Ti5Ni6Al (space group Immm); GGA-PBEsol; atomic volume 13 Å³/atom
TlSrF3 (space group Pm-3m), fixed TlYbF3 cell; r²SCAN; lowest photon energy hν with α ≥ 10 μm⁻¹ 5.027 eV; R(589 nm) 8.105 %; refractive index at a wavelength of 589 nm 1.796; imaginary part of the refractive index at 589 nm 0.000; refractive index at a wavelength of 193 nm 2.232; imaginary part of the refractive index at 193 nm 0.846